First-principles data

## F2 adsorbed on the clean α-Al2O3(0001) surface, coverage 0.73 per nm², reacted: split into 2 × F (on Al), 1 F-F bond opened
r²SCAN+rVV10 results
remark: the gap nearly closes, so it's sensitive to the cell and method
shortest bond from adsorbate F to surface Al: 1.65 Å

## atomic F adsorbed on clean Al(111), coverage of 0.91 × 10¹⁴ cm⁻²
rev-vdW-DF2 results
shortest bond from adsorbate F to surface Al: 1.70 Å

## adsorbed Rh(CH3)F5 on Al/Rh-terminated RhAl(110)
rev-vdW-DF2 results
remark: some starts fell apart, so it may be short-lived
shortest bond from adsorbate F to surface Al: 1.73 Å
shortest bond from adsorbate F to surface Rh: 2.20 Å
Rh-C bond length within the adsorbate: 2.01 Å
longest Rh-F bond length within the adsorbate: 2.38 Å

## Al(CH3)3F adspecies on the Al termination of Al3Ti(110)
rev-vdW-DF2 results
shortest bond from adsorbate F to surface Al: 1.81 Å
longest Al-C bond length within the adsorbate: 2.03 Å
Al-F bond length within the adsorbate: 1.90 Å